Calculations on dhcp iron monohydride with r2SCAN yield a volume of 6.8 Å³/atom.
Calculations on Ag3AlS3 in No. 14 with r2SCAN shifted to the HSE06 gap yield a refractive index at long wavelengths of 2.55, an electronic permittivity of 6.50, a refractive index at 589 nm of 2.82, a birefringence at long wavelengths of 0.137, a birefringence at 589 nm of 0.222 and an onset of direct absorption at 1 per μm of 1.94 eV.
With r2SCAN, we obtain for delta1-lithium zinc phosphate a mean Bader basin volume (Li) of 3.1 Å³, a mean Bader basin volume (Zn) of 10.7 Å³, a mean Bader basin volume (P) of 2.8 Å³ and a mean Bader basin volume (O) of 16.4 Å³.
With r2SCAN, we obtain for Bi3TiTaO9 in No. 4 an energy above hull of 0.0 meV/atom, a cohesive energy of 5.45 eV/atom, a density of 8.91 g/cm³ and a formation energy with spin-orbit coupling of -2.128 eV/atom.
Calculations on RbNaGeO3 in No. 33 with r2SCAN yield a mean Bader basin volume (Rb) of 24.0 Å³, a mean Bader basin volume (Na) of 8.7 Å³, a mean Bader basin volume (Ge) of 8.0 Å³ and a mean Bader basin volume (O) of 17.1 Å³.
Calculations on MgAg4Sn in No. 12 with r2SCAN yield a states at the Fermi level per eV per atom of its element (Ag 4d) of 0.034, a states at the Fermi level per eV per atom of its element (Sn 5s) of 0.080 and a states at the Fermi level per eV per atom of its element (Sn 5p) of 0.46.
With r2SCAN, we obtain for Ba2Cu6As5 in No. 139 a shear modulus of 28.7 GPa, a Young's modulus of 75.5 GPa, a Poisson ratio of 0.32, a density of 6.71 g/cm³, a hydrostatic bulk modulus of 67.4 GPa and a universal anisotropy index of 0.91.
Calculations on TiWCr4 in No. 216 with r2SCAN yield a formation energy of 0.14 eV/atom.
With r2SCAN+rVV10, we obtain for AgIn2Se4 in No. 111 a volume of 27.9 Å³/atom.
Calculations on Sr2SbCl in No. 141 with r2SCAN+rVV10 yield a nearest neighbours (Sr–Sb) of 3.22 Å and a nearest neighbours (Sr–Cl) of 3.23 Å.
Calculations on SrNiIrZn in R3m with r2SCAN yield a permittivity at 633 nm (ε1) of -0.04 and a permittivity at 633 nm (ε2) of 13.
Calculations on RbCuZrSe3 in P21/m with r2SCAN with spin–orbit coupling yield a valence spin splitting of 0.00 meV, a valence spin splitting coefficient α of 0.00 eV Å, a conduction spin splitting of 0.00 meV and a conduction spin splitting coefficient α of 0.00 eV Å.